## La₃Te₂S (space group #164)
GGA-PBEsol results
remark: without LO-TO splitting
highest phonon wavenumber at q = 0 (without LO–TO splitting): 255 cm⁻¹

## Cs2MoOBr5 (space group I4mm)
GGA-PBEsol results
remark: without LO-TO splitting
highest phonon wavenumber at q = 0 (without LO–TO splitting): 959 cm⁻¹

## Ta-Nb-Pd compound Ta₅Nb₄Pd (space group #123)
SevenNet-0 (machine-learned potential) results
remark: without LO-TO splitting
highest phonon wavenumber at q = 0 (without LO–TO splitting): 158 cm⁻¹

## Y-Pd-Al compound Y₃PdAl₅ (space group #189)
GGA-PBEsol results
remark: without LO-TO splitting
highest phonon wavenumber at q = 0 (without LO–TO splitting): 316 cm⁻¹

## WTl₂Cl₄Br₂ (space group #12)
GGA-PBEsol results
remark: without LO-TO splitting
highest phonon wavenumber at q = 0 (without LO–TO splitting): 339 cm⁻¹

## HgGeSe (space group #31)
GGA-PBEsol results
remark: without LO-TO splitting
highest phonon wavenumber at q = 0 (without LO–TO splitting): 191 cm⁻¹

## La-Fe compound LaFe (space group #166)
GGA-PBEsol results
remark: without LO-TO splitting
highest phonon wavenumber at q = 0 (without LO–TO splitting): 286 cm⁻¹

## La-Y-Ag-Zn compound LaYAgZn (space group #99)
GGA-PBEsol results
remark: without LO-TO splitting
highest phonon wavenumber at q = 0 (without LO–TO splitting): 139 cm⁻¹

## SrYZn2Ga2 (space group P-3m1)
MACE-MPA-0 (machine-learned potential) results
remark: without LO-TO splitting
highest phonon wavenumber at q = 0 (without LO–TO splitting): 181 cm⁻¹

## ZrMn₂B₂ (zirconium manganese boride) (space group #139)
GGA-PBEsol results
remark: without LO-TO splitting
highest phonon wavenumber at q = 0 (without LO–TO splitting): 578 cm⁻¹

## Zr₅CN₄ (space group #71)
GGA-PBEsol results
remark: without LO-TO splitting
highest phonon wavenumber at q = 0 (without LO–TO splitting): 574 cm⁻¹

## TaCaNO₂ (space group #140)
GGA-PBEsol results
remark: without LO-TO splitting
highest phonon wavenumber at q = 0 (without LO–TO splitting): 922 cm⁻¹

## FrSeO₂F (space group #11)
GGA-PBEsol results
remark: without LO-TO splitting
highest phonon wavenumber at q = 0 (without LO–TO splitting): 879 cm⁻¹

## Ca₃PdIn₃Ge₂ (calcium palladium indium germanide) (space group #189)
GGA-PBEsol results
remark: without LO-TO splitting
highest phonon wavenumber at q = 0 (without LO–TO splitting): 206 cm⁻¹

## CaZrO₃ (calcium zirconium oxide) (space group #148)
SevenNet-0 (machine-learned potential) results
remark: without LO-TO splitting
highest phonon wavenumber at q = 0 (without LO–TO splitting): 609 cm⁻¹

## CrMo2CN2 (space group P-6m2)
GGA-PBEsol results
remark: without LO-TO splitting
highest phonon wavenumber at q = 0 (without LO–TO splitting): 697 cm⁻¹

## ordered Hg₀.₄Zn₀.₆Se₀.₄Te₀.₆ (space group #160)
Stillinger-Weber (force field) results
remark: without LO-TO splitting
highest phonon wavenumber at q = 0 (without LO–TO splitting): 293 cm⁻¹

## GaB2P3 (space group Imm2)
SevenNet-l3i5 (machine-learned potential) results
remark: without LO-TO splitting
highest phonon wavenumber at q = 0 (without LO–TO splitting): 732 cm⁻¹

## Zn₃Be₂SSe₄ (space group #119)
GGA-PBEsol results
remark: without LO-TO splitting
highest phonon wavenumber at q = 0 (without LO–TO splitting): 541 cm⁻¹

## ZrPt₂Si₂ (zirconium platinum silicide) (space group #129)
GGA-PBEsol results
remark: without LO-TO splitting
highest phonon wavenumber at q = 0 (without LO–TO splitting): 459 cm⁻¹

## Mg-Ni-In compound MgNi₆In₅ (space group #12)
SevenNet-l3i5 (machine-learned potential) results
remark: without LO-TO splitting
highest phonon wavenumber at q = 0 (without LO–TO splitting): 242 cm⁻¹

## CsCdTlCl₆ (cesium cadmium thallium chloride) (space group #149)
MACE-MPA-0 (machine-learned potential) results
remark: without LO-TO splitting
highest phonon wavenumber at q = 0 (without LO–TO splitting): 240 cm⁻¹

## Ba-Mg-Pt-Au compound BaMg₂PtAu (space group #107)
GGA-PBEsol results
remark: without LO-TO splitting
highest phonon wavenumber at q = 0 (without LO–TO splitting): 273 cm⁻¹

## W2Rh3Zn (space group P4/mmm)
GGA-PBEsol results
remark: without LO-TO splitting
highest phonon wavenumber at q = 0 (without LO–TO splitting): 239 cm⁻¹

## ordered CuIn₀.₅Al₀.₅Te₂ (space group #82)
PET-OMat-S (machine-learned potential) results
remark: without LO-TO splitting
highest phonon wavenumber at q = 0 (without LO–TO splitting): 286 cm⁻¹

## Ag₂CuSnTe₄ (silver copper tin telluride) (space group #121)
MACE-MPA-0 (machine-learned potential) results
remark: without LO-TO splitting
highest phonon wavenumber at q = 0 (without LO–TO splitting): 157 cm⁻¹

## Sr-Ca-Zn-Ga compound SrCa₂Zn₂Ga₂ (space group #166)
GGA-PBEsol results
remark: without LO-TO splitting
highest phonon wavenumber at q = 0 (without LO–TO splitting): 193 cm⁻¹

## IrAlF₆ (iridium aluminum fluoride) (space group #148)
PET-MAD-S 1.6 (machine-learned potential) results
remark: without LO-TO splitting
highest phonon wavenumber at q = 0 (without LO–TO splitting): 639 cm⁻¹

## BaTiNiAs₂ (barium titanium nickel arsenide) (space group #119)
PET-OMat-S (machine-learned potential) results
remark: without LO-TO splitting
highest phonon wavenumber at q = 0 (without LO–TO splitting): 296 cm⁻¹

## Ru4FeAl5 (space group P4/mmm)
MACE-MPA-0 (machine-learned potential) results
remark: without LO-TO splitting
highest phonon wavenumber at q = 0 (without LO–TO splitting): 316 cm⁻¹

## Nb-Cu-Sn compound NbCuSn (space group #62)
GGA-PBEsol results
remark: without LO-TO splitting
highest phonon wavenumber at q = 0 (without LO–TO splitting): 272 cm⁻¹

## Pt-Pd compound Pt₂Pd₇ (space group #189)
PET-OMAD-S (machine-learned potential) results
remark: without LO-TO splitting
highest phonon wavenumber at q = 0 (without LO–TO splitting): 208 cm⁻¹